{"formula": "Hf₂CuPd", "sg": "P2₁/m", "case": "2:2 superlattice", "xc": "DFT (PBEsol)", "formation energy [eV/atom]": -0.42}
{"formula": "1T-NbS2", "sg": "P-3m1", "xc": "RPA@r2SCAN", "formation energy [eV/atom]": -1.19, "lab value": "NbS2 (phase not stated): formation enthalpy -356 kJ/mol (298.15 K)"}
{"formula": "chalcopyrite MgSiAs₂", "xc": "DFT (PBEsol)", "formation energy [eV/atom]": -0.29}
{"formula": "ScGaN₂", "sg": "Pmc2₁", "xc": "DFT (r2SCAN)", "formation energy [eV/atom]": -1.25}
{"formula": "TaNb", "sg": "R3̄m", "xc": "r2SCAN+SOC", "remark": "doubtful: it includes the strain energy of another functional's geometry", "formation energy [eV/atom]": 0.10}
{"formula": "CeS₂", "sg": "Fm3̄m", "xc": "PET-OMat-S (machine-learned potential)", "formation energy [eV/atom]": -1.78, "lab value": "CeS2 (phase not stated): formation enthalpy -153.9 kcal/mol (298 K)"}
{"formula": "MnMoCo₂Ni₄", "sg": "P4/mmm", "case": "1:1 superlattice", "xc": "BLYP", "remark": "doubtful: it includes the strain energy of another functional's geometry", "formation energy [eV/atom]": 0.00}
{"formula": "GePoTe", "sg": "P21/m", "xc": "OFR2", "remark": "doubtful: it includes the strain energy of another functional's geometry", "formation energy [eV/atom]": 0.07}
{"formula": "HfTiIr₂", "sg": "P4/mmm", "case": "1:1 superlattice", "xc": "RPA@r2SCAN", "formation energy [eV/atom]": -0.89}
{"formula": "rock-salt SnTe", "xc": "PET-OMat-S (machine-learned potential)", "formation energy [eV/atom]": -0.30, "lab value": "formation enthalpy -61.3 kJ/mol (298 K)"}
{"formula": "Al₂Te₃", "sg": "I4₁md", "xc": "MS1", "formation energy [eV/atom]": -0.50, "lab value": "Al2Te3 (phase not stated): formation enthalpy -78 kcal/mol (298 K, combustion microbomb calorimetry)"}
{"formula": "Rh₂BiSbS₂", "sg": "P2₁", "case": "2:2 superlattice", "xc": "DFT (PBEsol)", "formation energy [eV/atom]": -0.56}
{"formula": "PdPtSi", "sg": "P4/mmm", "case": "2:2 superlattice", "xc": "DFT (r2SCAN)", "formation energy [eV/atom]": -0.70}
{"formula": "Sc₂AsSb", "sg": "R3̄m", "xc": "hybrid DFT (HSE06)", "remark": "doubtful: it includes the strain energy of another functional's geometry", "formation energy [eV/atom]": -1.35}
{"formula": "V₂GaC", "sg": "P6₃/mmc", "xc": "SCAN+rVV10", "remark": "doubtful: it includes the strain energy of another functional's geometry", "formation energy [eV/atom]": -0.61}
{"formula": "TiAuGeSi", "sg": "P4/nmm", "xc": "DFT-LDA", "remark": "doubtful: it includes the strain energy of another functional's geometry", "formation energy [eV/atom]": -0.32}
{"formula": "rock-salt VC", "sg": "Fm-3m", "xc": "SevenNet-l3i5 (machine-learned potential)", "formation energy [eV/atom]": -0.47, "lab value": "formation enthalpy -102.6 kJ/mol (298 K)"}
{"formula": "AuMnS₂", "sg": "P2/c", "xc": "MACE-MPA-0 (machine-learned potential)", "formation energy [eV/atom]": -0.37}
{"formula": "YScAu₂Cd₂", "sg": "P4/mmm", "case": "1:1 superlattice", "xc": "PET-OMat-S (machine-learned potential)", "formation energy [eV/atom]": -0.55}
{"formula": "In₄Sb", "sg": "P3̄m1", "xc": "MACE-MPA-0 (machine-learned potential)", "formation energy [eV/atom]": 0.04}
{"formula": "LuAgTe₂", "sg": "P3̄m1", "xc": "DFT (PBEsol)", "formation energy [eV/atom]": -0.82}
{"formula": "RhIn₂", "sg": "P4/mmm", "xc": "SevenNet-0 (machine-learned potential)", "formation energy [eV/atom]": -0.35}
{"formula": "LaYCo₂Bi₄", "sg": "P4/nmm", "case": "2:2 superlattice", "xc": "MACE-MPA-0 (machine-learned potential)", "formation energy [eV/atom]": -0.39}
{"formula": "SrPtSnSiGe", "sg": "P4mm", "case": "1 + 1 superlattice", "xc": "DFT (r2SCAN)", "formation energy [eV/atom]": -0.64}